Calculated properties

Crystal  Space group  Functional  Result
VNb$_5$N$_6$  R32  OFR2  density of electronic states g(E) within roughly 0.4 eV on either side of the Fermi level 0.158 states/eV per atom
NaLiGeF$_6$  P312  GGA-PBEsol  single-crystal elastic constant C33 43.34 GPa; single-crystal elastic constant C44 16.88 GPa; ν$_H$ 0.266; aggregate compressional wave velocity V$_P$ 4.241 km/s; aggregate shear-wave velocity V$_S$ 2.395 km/s; Debye temperature from elastic constants 344.6 K